Calculated properties

ωB97M-V//r²SCAN+rVV10 gives the ligand transfer O* + GeF4 → O-GeF3* + F*, which hands F to a top Si atom (originally bonded to 4 O) on a-SiO2 with free OH at 1.4 per nm² (1.45 nm² supercell) (remark: not checked against measurements; a higher saddle may lie on the way; one patch of a glass that a learned potential made; the saddle covers only a later part of the step; the site is in a strained three-membered ring; the surface is metastable, as it has a lower form) an activation barrier (from the adsorbed state) of 0.56 eV, a transition-state energy (relative to the separated reactants) of -0.06 eV and an overall barrier (largest rise from any state to a later one) of 0.56 eV.